Relaxed structures from a DFT study of Ir on Ta's site at the 1/2⟨111⟩ edge dislocation in Ta (Im-3m)

They can include metastable forms and reference structures, such as a clean host or a free molecule. Learned potentials proposed many of the starting structures, and made any amorphous part.

The defect in the dipole's cell (IrTa413), relaxed in PBEsol with the first 231 atoms held:
414
Lattice="32.7401 0 0 0.522 27.8847 -2.6796 0 0 8.0389" pbc="T T T"
Ta 11.855 17.828 -1.352
Ta 14.636 17.769 -1.359
Ta 14.77 22.425 -1.352
Ta 9.01 22.459 -1.354
Ta 11.891 22.471 -1.352
Ta 6.016 26.922 -1.368
Ta 8.977 27.024 -1.365
Ta 6.289 17.736 -1.341
Ta 9.064 17.816 -1.35
Ta 11.919 27.045 -1.347
Ta 14.866 26.98 -1.337
Ta 6.184 5.792 -0.051
Ta 9.29 5.956 -0.074
Ta 5.526 10.532 -0.064
Ta 8.22 10.731 -0.057
Ta 18.372 1.148 -0.014
Ta 6.456 1.334 -0.024
Ta 15.372 1.312 -0.002
Ta 9.433 1.44 -0.022
Ta 12.394 1.43 0
Ta 24.4 5.441 -0.013
Ta 30.16 5.448 -0.01
Ta 0.31 5.53 -0.017
Ta 21.514 5.519 -0.007
Ta 3.221 5.647 -0.031
Ta 18.609 5.633 0.006
Ta 15.654 5.775 0.022
Ta 24.496 10.09 -0.008
Ta 27.282 10.057 -0.012
Ta 30.071 10.093 -0.016
Ta 21.73 10.191 0.004
Ta 32.836 10.195 -0.029
Ta 2.827 10.346 -0.049
Ta 18.999 10.337 0.022
Ta 16.301 10.52 0.037
Ta 13.612 10.721 0.035
Ta 10.917 10.816 -0.008
Ta 5.425 15.317 -0.012
Ta 16.416 15.313 -0.011
Ta 8.166 15.443 -0.017
Ta 13.68 15.44 -0.005
Ta 10.923 15.487 -0.01
Ta 8.097 20.133 -0.005
Ta 13.757 20.134 -0.019
Ta 16.574 20.053 -0.031
Ta 10.927 20.164 -0.012
Ta 16.786 24.638 0.001
Ta 8.014 24.724 -0.022
Ta 13.852 24.733 -0.004
Ta 10.933 24.766 -0.014
Ta 12.561 5.95 0.053
Ta 7.46 8.271 1.176
Ta 10.058 8.4 1.231
Ta 20.44 3.291 1.316
Ta 2.375 3.358 1.334
Ta 17.459 3.445 1.331
Ta 5.379 3.523 1.317
Ta 14.437 3.62 1.349
Ta 8.407 3.675 1.308
Ta 11.422 3.705 1.332
Ta 26.337 7.727 1.329
Ta 29.168 7.74 1.324
Ta 23.509 7.775 1.338
Ta 31.992 7.807 1.313
Ta 2.052 7.918 1.29
Ta 4.8 8.064 1.252
Ta 20.884 12.626 1.33
Ta 1.853 12.686 1.319
Ta 18.179 12.797 1.345
Ta 4.556 12.866 1.307
Ta 7.261 13.045 1.297
Ta 10 13.134 1.318
Ta 15.557 17.735 1.316
Ta 7.211 17.77 1.335
Ta 9.994 17.827 1.328
Ta 12.784 17.816 1.326
Ta 7.087 22.419 1.327
Ta 15.732 22.398 1.326
Ta 9.971 22.469 1.326
Ta 12.85 22.462 1.329
Ta 15.854 26.941 1.343
Ta 7.006 26.964 1.311
Ta 9.959 27.041 1.319
Ta 12.899 27.032 1.338
Ta 20.7 7.869 1.353
Ta 17.931 8 1.388
Ta 15.235 8.176 1.435
Ta 15.479 12.982 1.357
Ta 12.756 13.113 1.352
Ta 12.629 8.385 1.503
Ta 4.202 5.692 2.644
Ta 7.202 5.856 2.614
Ta 10.363 5.958 2.646
Ta 1.011 10.242 2.645
Ta 3.728 10.404 2.624
Ta 6.424 10.602 2.617
Ta 9.121 10.777 2.63
Ta 4.454 1.229 2.664
Ta 16.371 1.258 2.674
Ta 7.45 1.376 2.654
Ta 13.385 1.398 2.68
Ta 10.42 1.453 2.664
Ta 25.359 5.426 2.667
Ta 22.477 5.488 2.669
Ta 31.122 5.47 2.668
Ta 1.277 5.566 2.659
Ta 19.581 5.592 2.681
Ta 16.645 5.724 2.694
Ta 13.601 5.907 2.734
Ta 25.423 10.071 2.669
Ta 28.213 10.061 2.667
Ta 30.996 10.12 2.661
Ta 22.649 10.151 2.679
Ta 19.905 10.285 2.695
Ta 17.199 10.456 2.713
Ta 14.51 10.66 2.716
Ta 11.815 10.803 2.696
Ta 17.322 15.259 2.665
Ta 6.336 15.366 2.664
Ta 14.595 15.405 2.675
Ta 9.084 15.467 2.664
Ta 11.843 15.481 2.672
Ta 9.04 20.15 2.671
Ta 14.699 20.112 2.657
Ta 11.871 20.161 2.666
Ta 8.988 24.746 2.66
Ta 14.828 24.707 2.678
Ta 11.906 24.763 2.67
Ta 8.321 8.349 3.827
Ta 5.696 8.124 3.917
Ta 3.371 3.411 4.008
Ta 18.457 3.39 4.005
Ta 6.389 3.582 3.99
Ta 15.448 3.561 4.022
Ta 9.412 3.696 3.997
Ta 12.428 3.689 4.02
Ta 27.281 7.724 4.008
Ta 0.189 7.84 3.988
Ta 21.633 7.833 4.026
Ta 24.45 7.754 4.015
Ta 30.111 7.757 4.001
Ta 2.975 7.963 3.957
Ta 10.906 8.393 4.021
Ta 2.755 12.745 3.994
Ta 19.079 12.739 4.021
Ta 5.456 12.93 3.983
Ta 16.379 12.921 4.033
Ta 8.17 13.087 3.979
Ta 10.92 13.139 4.009
Ta 13.668 13.081 4.038
Ta 16.476 17.695 3.991
Ta 8.136 17.797 4.011
Ta 10.925 17.831 4.008
Ta 13.711 17.797 4.004
Ta 8.049 22.442 4.005
Ta 13.809 22.446 4.009
Ta 10.931 22.473 4.006
Ta 16.845 26.896 4.022
Ta 7.993 26.998 3.992
Ta 10.939 27.048 4.005
Ta 13.882 27.01 4.021
Ta 18.849 7.953 4.055
Ta 16.126 8.109 4.093
Ta 13.497 8.335 4.184
Ta 17.372 1.202 5.349
Ta 5.456 1.284 5.339
Ta 8.444 1.413 5.335
Ta 29.198 5.43 5.35
Ta 23.439 5.462 5.347
Ta 32.085 5.498 5.346
Ta 2.246 5.605 5.333
Ta 5.189 5.74 5.317
Ta 8.249 5.922 5.276
Ta 26.352 10.06 5.348
Ta 29.143 10.073 5.346
Ta 31.918 10.155 5.336
Ta 1.921 10.292 5.318
Ta 4.627 10.466 5.299
Ta 7.32 10.672 5.3
Ta 10.018 10.806 5.327
Ta 18.225 15.203 5.339
Ta 7.25 15.409 5.342
Ta 10.004 15.482 5.346
Ta 12.814 20.15 5.343
Ta 15.638 20.085 5.333
Ta 9.983 20.16 5.349
Ta 7.038 24.697 5.336
Ta 9.961 24.76 5.342
Ta 11.407 1.449 5.353
Ta 14.378 1.357 5.36
Ta 20.549 5.554 5.356
Ta 17.63 5.677 5.368
Ta 14.644 5.837 5.394
Ta 11.507 5.959 5.377
Ta 23.571 10.117 5.355
Ta 20.815 10.236 5.369
Ta 18.097 10.394 5.388
Ta 15.404 10.589 5.397
Ta 12.712 10.77 5.39
Ta 4.518 15.263 5.351
Ta 15.508 15.362 5.352
Ta 12.762 15.465 5.354
Ta 7.156 20.11 5.358
Ta 15.805 24.675 5.359
Ta 12.879 24.753 5.352
Ta 9.189 8.391 6.52
Ta 3.892 8.011 6.624
Ta 6.586 8.191 6.572
Ta 1.382 3.31 6.697
Ta 19.451 3.338 6.679
Ta 4.373 3.466 6.682
Ta 16.456 3.501 6.696
Ta 7.401 3.637 6.664
Ta 10.419 3.708 6.684
Ta 13.432 3.663 6.708
Ta 25.393 7.737 6.691
Ta 28.225 7.728 6.686
Ta 22.569 7.802 6.701
Ta 31.052 7.78 6.677
Ta 1.123 7.877 6.66
Ta 19.771 7.909 6.722
Ta 19.98 12.682 6.695
Ta 3.656 12.804 6.67
Ta 17.279 12.858 6.708
Ta 6.357 12.991 6.659
Ta 14.575 13.037 6.719
Ta 9.083 13.117 6.666
Ta 11.839 13.132 6.7
Ta 17.023 8.051 6.76
Ta 14.357 8.252 6.83
Ta 11.758 8.401 6.805
Ta 25.496 17.122 -1.398
Ta 22.805 17.291 -1.405
Ta 20.108 17.487 -1.397
Ta 17.391 17.649 -1.373
Ta 23.596 22.034 -1.403
Ta 26.704 21.987 -1.378
Ta 20.589 22.205 -1.375
Ta 17.661 22.331 -1.361
Ta 26.809 26.438 -1.353
Ta 23.831 26.531 -1.37
Ta 20.839 26.681 -1.357
Ta 3.018 26.765 -1.354
Ta 28.184 17.139 -1.328
Ta 30.881 17.215 -1.301
Ta 0.838 17.421 -1.296
Ta 3.546 17.598 -1.319
Ta 29.935 21.961 -1.292
Ta 33.006 22.141 -1.312
Ta 3.215 22.282 -1.334
Ta 6.121 22.392 -1.349
Ta 29.764 26.468 -1.339
Ta 32.748 26.597 -1.338
Ta 17.843 26.843 -1.342
Ta 24.701 19.527 -0.196
Ta 22.077 19.77 -0.108
Ta 19.359 19.93 -0.061
Ta 27.271 0.837 -0.01
Ta 24.328 0.88 -0.025
Ta 30.217 0.895 0.003
Ta 0.447 1.011 0.002
Ta 21.367 0.986 -0.027
Ta 3.45 1.173 -0.011
Ta 27.279 5.415 -0.011
Ta 24.545 14.808 -0.041
Ta 27.287 14.774 -0.013
Ta 30.027 14.817 0.016
Ta 21.83 14.961 -0.04
Ta 32.746 14.956 0.018
Ta 2.71 15.145 0.002
Ta 19.127 15.144 -0.026
Ta 27.296 19.612 -0.001
Ta 2.491 19.925 0.042
Ta 5.278 20.051 0.01
Ta 25.756 24.217 -0.036
Ta 28.779 24.155 0.018
Ta 22.763 24.316 -0.034
Ta 31.802 24.282 0.018
Ta 2.088 24.47 -0.006
Ta 19.761 24.491 -0.013
Ta 5.071 24.623 -0.024
Ta 32.51 19.759 0.098
Ta 29.894 19.532 0.163
Ta 24.671 21.953 1.245
Ta 26.304 3.123 1.328
Ta 29.222 3.142 1.335
Ta 23.384 3.178 1.319
Ta 32.153 3.225 1.34
Ta 26.366 12.415 1.324
Ta 29.119 12.431 1.331
Ta 23.615 12.481 1.32
Ta 31.866 12.524 1.332
Ta 26.398 17.124 1.293
Ta 23.701 17.217 1.282
Ta 21.006 17.425 1.277
Ta 18.3 17.599 1.3
Ir 27.81 22.067 1.332
Ta 21.574 22.154 1.294
Ta 4.189 22.324 1.339
Ta 18.631 22.293 1.313
Ta 27.79 26.42 1.33
Ta 24.832 26.474 1.32
Ta 30.753 26.497 1.335
Ta 21.844 26.62 1.319
Ta 1.011 26.653 1.334
Ta 4.017 26.82 1.32
Ta 18.843 26.789 1.333
Ta 29.08 17.151 1.372
Ta 31.779 17.273 1.376
Ta 1.741 17.481 1.378
Ta 4.456 17.648 1.351
Ta 30.932 21.996 1.408
Ta 1.254 22.191 1.358
Ta 25.578 19.487 2.513
Ta 22.973 19.702 2.541
Ta 25.46 14.787 2.644
Ta 22.733 14.9 2.636
Ta 20.028 15.086 2.648
Ta 20.277 19.883 2.604
Ta 17.508 20.016 2.641
Ta 26.809 24.142 2.64
Ta 23.785 24.247 2.635
Ta 25.313 0.849 2.659
Ta 28.254 0.844 2.671
Ta 22.354 0.944 2.652
Ta 31.205 0.919 2.684
Ta 1.447 1.062 2.678
Ta 19.37 1.093 2.661
Ta 28.238 5.418 2.669
Ta 28.204 14.78 2.677
Ta 30.939 14.847 2.699
Ta 0.908 15.019 2.693
Ta 3.613 15.204 2.677
Ta 28.166 19.618 2.715
Ta 3.416 19.97 2.709
Ta 6.215 20.084 2.683
Ta 29.828 24.237 2.695
Ta 20.759 24.432 2.659
Ta 32.826 24.357 2.685
Ta 3.085 24.528 2.666
Ta 17.773 24.593 2.678
Ta 6.055 24.662 2.655
Ta 30.776 19.572 2.846
Ta 0.676 19.82 2.754
Ta 24.359 3.149 4
Ta 27.276 3.117 4.009
Ta 21.424 3.246 3.996
Ta 30.195 3.16 4.016
Ta 0.395 3.263 4.019
Ta 24.53 12.448 3.999
Ta 27.283 12.412 4.006
Ta 30.036 12.452 4.013
Ta 21.792 12.573 4.005
Ta 32.777 12.573 4.008
Ta 27.294 17.13 3.997
Ta 24.6 17.163 3.96
Ta 21.906 17.362 3.954
Ta 19.207 17.546 3.971
Ta 5.37 17.696 4.024
Ta 25.665 21.933 3.951
Ta 28.928 21.991 4.041
Ta 22.569 22.1 3.962
Ta 31.995 22.08 4.05
Ta 2.235 22.241 4.028
Ta 19.607 22.249 3.987
Ta 5.156 22.36 4.014
Ta 16.697 22.367 4.003
Ta 28.77 26.445 4.012
Ta 25.817 26.452 3.996
Ta 22.842 26.567 3.993
Ta 31.756 26.559 4.025
Ta 2.017 26.714 4.01
Ta 19.84 26.733 4.008
Ta 5.017 26.872 3.996
Ta 29.981 17.161 4.06
Ta 32.676 17.351 4.065
Ta 2.641 17.542 4.051
Ta 26.447 19.52 5.248
Ta 23.842 19.629 5.181
Ta 26.29 0.839 5.347
Ta 23.344 0.9 5.332
Ta 20.37 1.036 5.335
Ta 26.319 5.416 5.347
Ta 23.637 14.847 5.314
Ta 26.373 14.775 5.334
Ta 20.929 15.025 5.323
Ta 21.181 19.83 5.269
Ta 18.437 19.975 5.31
Ta 24.782 24.22 5.321
Ta 27.794 24.181 5.347
Ta 21.764 24.378 5.333
Ta 4.08 24.576 5.341
Ta 29.232 0.858 5.359
Ta 32.197 0.966 5.363
Ta 2.451 1.12 5.353
Ta 29.116 14.794 5.368
Ta 31.844 14.895 5.381
Ta 1.807 15.086 5.366
Ta 1.576 19.877 5.417
Ta 4.343 20.013 5.378
Ta 30.805 24.248 5.374
Ta 1.084 24.418 5.359
Ta 18.765 24.543 5.352
Ta 29.008 19.542 5.49
Ta 31.624 19.692 5.494
Ta 25.331 3.134 6.682
Ta 28.249 3.126 6.69
Ta 22.404 3.21 6.675
Ta 31.172 3.192 6.697
Ta 25.448 12.427 6.68
Ta 28.202 12.418 6.688
Ta 22.702 12.523 6.682
Ta 30.952 12.483 6.693
Ta 0.945 12.629 6.683

The defect in the dipole's cell (IrTa413), relaxed in PBEsol with the first 230 atoms held:
414
Lattice="32.7401 0 0 0.522 27.8847 -2.6796 0 0 8.0389" pbc="T T T"
Ta 11.855 17.828 -1.352
Ta 14.636 17.769 -1.359
Ta 6.124 22.392 -1.351
Ta 14.77 22.425 -1.352
Ta 9.01 22.459 -1.354
Ta 11.891 22.471 -1.352
Ta 20.839 26.683 -1.354
Ta 3.021 26.77 -1.357
Ta 6.016 26.922 -1.368
Ta 8.977 27.024 -1.365
Ta 6.289 17.736 -1.341
Ta 9.064 17.816 -1.35
Ta 17.841 26.846 -1.341
Ta 11.919 27.045 -1.347
Ta 14.866 26.98 -1.337
Ta 6.184 5.792 -0.051
Ta 9.29 5.956 -0.074
Ta 5.526 10.532 -0.064
Ta 8.22 10.731 -0.057
Ta 27.271 0.84 -0.009
Ta 24.329 0.877 -0.025
Ta 30.217 0.892 0.003
Ta 0.45 1.016 0.001
Ta 21.366 0.99 -0.026
Ta 18.372 1.148 -0.014
Ta 3.452 1.175 -0.011
Ta 6.456 1.334 -0.024
Ta 15.372 1.312 -0.002
Ta 9.433 1.44 -0.022
Ta 12.394 1.43 0
Ta 24.4 5.441 -0.013
Ta 27.278 5.415 -0.011
Ta 30.16 5.448 -0.01
Ta 0.31 5.53 -0.017
Ta 21.514 5.519 -0.007
Ta 3.221 5.647 -0.031
Ta 18.609 5.633 0.006
Ta 15.654 5.775 0.022
Ta 16.301 10.52 0.037
Ta 13.612 10.721 0.035
Ta 10.917 10.816 -0.008
Ta 8.166 15.443 -0.017
Ta 13.68 15.44 -0.005
Ta 10.923 15.487 -0.01
Ta 8.097 20.133 -0.005
Ta 13.757 20.134 -0.019
Ta 10.927 20.164 -0.012
Ta 5.075 24.625 -0.025
Ta 16.786 24.638 0.001
Ta 8.014 24.724 -0.022
Ta 13.852 24.733 -0.004
Ta 10.933 24.766 -0.014
Ta 12.561 5.95 0.053
Ta 7.46 8.271 1.176
Ta 10.058 8.4 1.231
Ta 26.304 3.124 1.326
Ta 29.222 3.143 1.336
Ta 23.382 3.18 1.318
Ta 32.152 3.226 1.341
Ta 20.44 3.291 1.316
Ta 2.375 3.358 1.334
Ta 17.459 3.445 1.331
Ta 5.379 3.523 1.317
Ta 14.437 3.62 1.349
Ta 8.407 3.675 1.308
Ta 11.422 3.705 1.332
Ta 2.052 7.918 1.29
Ta 4.8 8.064 1.252
Ta 7.261 13.045 1.297
Ta 10 13.134 1.318
Ta 15.557 17.735 1.316
Ta 7.211 17.77 1.335
Ta 9.994 17.827 1.328
Ta 12.784 17.816 1.326
Ta 7.087 22.419 1.327
Ta 15.732 22.398 1.326
Ta 9.971 22.469 1.326
Ta 12.85 22.462 1.329
Ta 1.018 26.662 1.331
Ta 4.022 26.824 1.318
Ta 18.84 26.792 1.334
Ta 15.854 26.941 1.343
Ta 7.006 26.964 1.311
Ta 9.959 27.041 1.319
Ta 12.899 27.032 1.338
Ta 17.931 8 1.388
Ta 15.235 8.176 1.435
Ta 15.479 12.982 1.357
Ta 12.756 13.113 1.352
Ta 12.629 8.385 1.503
Ta 4.202 5.692 2.644
Ta 7.202 5.856 2.614
Ta 10.363 5.958 2.646
Ta 6.424 10.602 2.617
Ta 9.121 10.777 2.63
Ta 28.251 0.848 2.677
Ta 22.357 0.944 2.652
Ta 25.311 0.855 2.658
Ta 31.204 0.927 2.684
Ta 1.449 1.067 2.677
Ta 19.371 1.094 2.661
Ta 4.454 1.229 2.664
Ta 16.371 1.258 2.674
Ta 7.45 1.376 2.654
Ta 13.385 1.398 2.68
Ta 10.42 1.453 2.664
Ta 25.359 5.426 2.667
Ta 28.238 5.42 2.67
Ta 22.477 5.488 2.669
Ta 31.122 5.47 2.668
Ta 1.277 5.566 2.659
Ta 19.581 5.592 2.681
Ta 16.645 5.724 2.694
Ta 13.601 5.907 2.734
Ta 17.199 10.456 2.713
Ta 14.51 10.66 2.716
Ta 11.815 10.803 2.696
Ta 6.336 15.366 2.664
Ta 14.595 15.405 2.675
Ta 9.084 15.467 2.664
Ta 11.843 15.481 2.672
Ta 6.216 20.083 2.682
Ta 9.04 20.15 2.671
Ta 14.699 20.112 2.657
Ta 11.871 20.161 2.666
Ta 17.771 24.595 2.679
Ta 6.058 24.664 2.655
Ta 8.988 24.746 2.66
Ta 14.828 24.707 2.678
Ta 11.906 24.763 2.67
Ta 8.321 8.349 3.827
Ta 5.696 8.124 3.917
Ta 27.276 3.122 4.009
Ta 21.424 3.248 3.995
Ta 24.357 3.154 4
Ta 30.196 3.165 4.017
Ta 0.395 3.265 4.02
Ta 3.371 3.411 4.008
Ta 18.457 3.39 4.005
Ta 6.389 3.582 3.99
Ta 15.448 3.561 4.022
Ta 9.412 3.696 3.997
Ta 12.428 3.689 4.02
Ta 2.975 7.963 3.957
Ta 10.906 8.393 4.021
Ta 5.456 12.93 3.983
Ta 16.379 12.921 4.033
Ta 8.17 13.087 3.979
Ta 10.92 13.139 4.009
Ta 13.668 13.081 4.038
Ta 8.136 17.797 4.011
Ta 10.925 17.831 4.008
Ta 13.711 17.797 4.004
Ta 5.159 22.36 4.012
Ta 8.049 22.442 4.005
Ta 13.809 22.446 4.009
Ta 16.695 22.367 4.003
Ta 10.931 22.473 4.006
Ta 2.019 26.716 4.007
Ta 19.839 26.737 4.01
Ta 5.021 26.875 3.994
Ta 16.845 26.896 4.022
Ta 7.993 26.998 3.992
Ta 10.939 27.048 4.005
Ta 13.882 27.01 4.021
Ta 18.849 7.953 4.055
Ta 16.126 8.109 4.093
Ta 13.497 8.335 4.184
Ta 26.291 0.843 5.343
Ta 23.344 0.906 5.332
Ta 20.37 1.039 5.337
Ta 17.372 1.202 5.349
Ta 5.456 1.284 5.339
Ta 8.444 1.413 5.335
Ta 26.318 5.417 5.347
Ta 29.198 5.43 5.35
Ta 23.439 5.462 5.347
Ta 32.085 5.498 5.346
Ta 2.246 5.605 5.333
Ta 5.189 5.74 5.317
Ta 8.249 5.922 5.276
Ta 4.627 10.466 5.299
Ta 7.32 10.672 5.3
Ta 10.018 10.806 5.327
Ta 7.25 15.409 5.342
Ta 10.004 15.482 5.346
Ta 12.814 20.15 5.343
Ta 15.638 20.085 5.333
Ta 9.983 20.16 5.349
Ta 4.088 24.581 5.337
Ta 7.038 24.697 5.336
Ta 9.961 24.76 5.342
Ta 29.233 0.866 5.36
Ta 32.195 0.968 5.363
Ta 2.45 1.121 5.352
Ta 11.407 1.449 5.353
Ta 14.378 1.357 5.36
Ta 20.549 5.554 5.356
Ta 17.63 5.677 5.368
Ta 14.644 5.837 5.394
Ta 11.507 5.959 5.377
Ta 15.404 10.589 5.397
Ta 12.712 10.77 5.39
Ta 15.508 15.362 5.352
Ta 12.762 15.465 5.354
Ta 7.156 20.11 5.358
Ta 15.805 24.675 5.359
Ta 12.879 24.753 5.352
Ta 9.189 8.391 6.52
Ta 3.892 8.011 6.624
Ta 6.586 8.191 6.572
Ta 25.331 3.135 6.682
Ta 28.249 3.129 6.692
Ta 22.405 3.211 6.675
Ta 31.172 3.193 6.699
Ta 1.382 3.31 6.697
Ta 19.451 3.338 6.679
Ta 4.373 3.466 6.682
Ta 16.456 3.501 6.696
Ta 7.401 3.637 6.664
Ta 10.419 3.708 6.684
Ta 13.432 3.663 6.708
Ta 19.771 7.909 6.722
Ta 6.357 12.991 6.659
Ta 14.575 13.037 6.719
Ta 9.083 13.117 6.666
Ta 11.839 13.132 6.7
Ta 17.023 8.051 6.76
Ta 14.357 8.252 6.83
Ta 11.758 8.401 6.805
Ta 25.488 17.114 -1.375
Ta 28.173 17.083 -1.36
Ta 22.81 17.294 -1.401
Ta 20.112 17.49 -1.388
Ta 17.391 17.649 -1.372
Ta 26.711 21.904 -1.38
Ta 23.571 22.043 -1.396
Ta 20.581 22.205 -1.372
Ta 17.661 22.331 -1.36
Ta 26.805 26.431 -1.357
Ta 23.837 26.525 -1.364
Ta 30.877 17.221 -1.329
Ta 0.834 17.426 -1.307
Ta 3.542 17.598 -1.324
Ta 29.974 21.967 -1.283
Ta 33.021 22.149 -1.323
Ta 3.221 22.284 -1.339
Ta 29.766 26.474 -1.338
Ta 32.754 26.607 -1.343
Ta 24.715 19.539 -0.171
Ta 22.086 19.772 -0.09
Ta 19.362 19.93 -0.058
Ta 24.495 10.094 -0.01
Ta 27.282 10.067 -0.012
Ta 30.07 10.097 -0.014
Ta 21.732 10.194 0.004
Ta 32.834 10.198 -0.029
Ta 2.825 10.346 -0.048
Ta 19 10.338 0.022
Ta 24.548 14.814 -0.03
Ta 27.286 14.76 -0.013
Ta 30.026 14.812 0.005
Ta 21.832 14.967 -0.032
Ta 32.743 14.965 0.008
Ta 2.707 15.147 0
Ta 19.13 15.146 -0.025
Ta 5.425 15.316 -0.013
Ta 16.417 15.312 -0.01
Ta 27.295 19.472 -0.017
Ta 2.488 19.925 0.036
Ta 5.277 20.05 0.007
Ta 16.575 20.053 -0.03
Ta 25.785 24.19 -0.026
Ta 28.798 24.184 0.002
Ta 22.765 24.321 -0.027
Ta 31.822 24.307 0.005
Ta 2.099 24.48 -0.013
Ta 19.755 24.495 -0.009
Ta 32.503 19.765 0.069
Ta 29.875 19.531 0.15
Ta 26.338 7.73 1.33
Ta 29.168 7.742 1.324
Ta 23.51 7.777 1.338
Ta 31.991 7.808 1.313
Ta 26.365 12.419 1.326
Ta 29.121 12.433 1.33
Ta 23.609 12.483 1.319
Ta 31.869 12.527 1.33
Ta 20.885 12.629 1.331
Ta 1.85 12.689 1.319
Ta 18.181 12.798 1.345
Ta 4.555 12.866 1.307
Ta 26.404 17.086 1.333
Ta 29.089 17.11 1.35
Ta 23.704 17.227 1.304
Ta 21.009 17.429 1.286
Ta 4.455 17.649 1.349
Ta 18.304 17.6 1.301
Ta 24.6 21.977 1.263
Ta 21.565 22.16 1.303
Ta 4.192 22.323 1.336
Ta 18.63 22.293 1.316
Ta 27.789 26.429 1.332
Ta 24.827 26.485 1.315
Ta 30.758 26.511 1.342
Ta 21.841 26.626 1.321
Ta 20.701 7.87 1.352
Ta 31.772 17.29 1.378
Ta 1.734 17.488 1.367
Ta 27.855 21.904 1.354
Ta 31.008 22.032 1.376
Ta 1.267 22.195 1.35
Ta 25.576 19.502 2.504
Ta 1.008 10.244 2.646
Ta 3.727 10.405 2.624
Ta 22.977 19.701 2.575
Ta 20.277 19.885 2.61
Ta 17.507 20.017 2.643
Ta 23.775 24.262 2.648
Ta 25.423 10.079 2.669
Ta 28.211 10.071 2.667
Ta 30.993 10.126 2.662
Ta 22.65 10.153 2.679
Ta 19.906 10.286 2.695
Ta 25.446 14.773 2.652
Ta 28.196 14.776 2.684
Ta 22.736 14.913 2.65
Ta 30.931 14.854 2.689
Ta 0.907 15.028 2.685
Ta 20.028 15.086 2.651
Ta 3.612 15.205 2.675
Ta 17.321 15.259 2.665
Ta 0.662 19.825 2.737
Ta 3.413 19.971 2.704
Ta 26.79 24.169 2.664
Ta 29.801 24.205 2.69
Ta 20.753 24.439 2.666
Ta 32.831 24.367 2.678
Ta 3.096 24.532 2.662
Ta 28.14 19.435 2.775
Ta 30.727 19.614 2.806
Ta 27.281 7.729 4.007
Ta 0.188 7.841 3.988
Ta 21.634 7.835 4.025
Ta 24.452 7.757 4.014
Ta 30.11 7.76 4.001
Ta 27.283 12.418 4.006
Ta 24.53 12.459 4.002
Ta 30.036 12.459 4.011
Ta 21.793 12.579 4.007
Ta 32.777 12.58 4.006
Ta 2.752 12.746 3.994
Ta 19.081 12.741 4.021
Ir 27.287 17.041 4.005
Ta 24.618 17.166 3.98
Ta 29.961 17.162 4.034
Ta 21.905 17.363 3.962
Ta 2.639 17.544 4.041
Ta 19.206 17.546 3.977
Ta 5.369 17.695 4.024
Ta 16.477 17.695 3.992
Ta 25.659 21.918 3.95
Ta 22.556 22.107 3.977
Ta 32.027 22.096 4.041
Ta 2.248 22.242 4.025
Ta 19.602 22.25 3.991
Ta 28.776 26.444 4.019
Ta 25.818 26.451 3.996
Ta 22.842 26.572 3.997
Ta 31.753 26.555 4.02
Ta 32.678 17.358 4.055
Ta 28.916 21.914 4.064
Ta 26.45 19.434 5.232
Ta 23.864 19.623 5.214
Ta 26.353 10.07 5.348
Ta 29.142 10.081 5.346
Ta 31.917 10.157 5.335
Ta 1.92 10.293 5.318
Ta 26.377 14.777 5.329
Ta 23.644 14.856 5.326
Ta 20.929 15.029 5.329
Ta 18.227 15.203 5.34
Ta 21.187 19.832 5.28
Ta 18.438 19.975 5.313
Ta 24.784 24.214 5.326
Ta 21.758 24.382 5.339
Ta 23.574 10.123 5.353
Ta 20.818 10.238 5.368
Ta 18.098 10.395 5.388
Ta 29.127 14.771 5.362
Ta 31.838 14.91 5.364
Ta 1.808 15.086 5.364
Ta 4.518 15.262 5.351
Ta 31.612 19.692 5.445
Ta 1.572 19.88 5.407
Ta 4.344 20.013 5.373
Ta 27.793 24.167 5.352
Ta 30.81 24.25 5.369
Ta 1.098 24.424 5.352
Ta 18.76 24.547 5.355
Ta 29.013 19.498 5.507
Ta 25.394 7.74 6.691
Ta 28.224 7.731 6.685
Ta 22.571 7.803 6.701
Ta 31.051 7.781 6.677
Ta 1.122 7.878 6.66
Ta 25.445 12.433 6.683
Ta 28.202 12.419 6.686
Ta 22.699 12.526 6.683
Ta 30.958 12.484 6.694
Ta 0.946 12.632 6.683
Ta 19.982 12.685 6.694
Ta 3.654 12.805 6.67
Ta 17.279 12.858 6.708
